ScLuO3 (001) (No. 12), 11.7-Å-thick slab by PW91 -> electron affinity 2.18 eV
MgZnO2 (Pm), neutral Zn vacancy (site 2 of 3), 24-atom cell by HSE06 -> computed widest gap near the Fermi level 2.069 eV, computed gap between filled and empty levels 0.652 eV, net spin moment of the cell 2 μB, largest spin moment on one atom 0.527 μB [expt.: Mg0.5Zn0.5O (alloy): band gap 4.5 eV (film)]
ordered Si0.5Ge0.5 (No. 51), neutral Si antisite on the Ge site (Si_Ge), 32-atom simulation cell by HSE06@PBE -> computed widest gap near the Fermi level 0.915 eV, computed gap between filled and empty levels 0.915 eV [expt.: Si0.5Ge0.5 (alloy, amorphous): optical gap 1.45 eV (film, hydrogenated a-Si,Ge:H, about 50 at.% Ge, glow discharge, Tauc plot)]
B2 TiRu (Pm-3m), neutral Ti-on-Ru antisite, 32-atom cell, Ru-rich by PBE -> formation energy 3.34 eV